{"formula": "V2MnO5", "sg": "Cmcm", "xc": "hybrid DFT (HSE06)", "calculated band gap Eg [eV]": 3.49}